DFT results

1. N$_2$O(ads) on freestanding ML-WSe$_2$, associative (non-dissociative) adsorption at 0.66 nm⁻²: r2SCAN+rVV10 nearest nonbonded approach of adsorbate N to surface Se 3.55 angstrom, largest change in N–O bond distance upon adsorption 0.001 angstrom, largest Δr(N–N) upon adsorption 0.000 angstrom